With PET-MAD-S 1.6 (machine-learned potential), we obtain for Pb₂Si₄C₃Ge₃ (P3m1) (remark: doubtful: it includes the strain energy of another functional's geometry) a ΔE_f of 0.5 eV per atom.
With hybrid DFT (HSE06), we obtain for PbSiS₄ (I4̄) a calculated bandgap energy of 1.7 eV.
Calculations on RuCu (P3m1) with DFT (PBEsol) yield a crystal density of 10.81 g/cc, an average distance from each atom to its closest neighbor of 2.577 Å, a unit-cell parameter a of 2.626 Å, a lattice parameter c of 16.94 Å and a mean bond length between the Cu site and its 12 nearest neighbours of 2.613 Å.
With WC, we obtain for fcc palladium a bulk modulus of 203 GPa. As measured, it has a bulk modulus of 195 GPa (corrected for zero-point effects).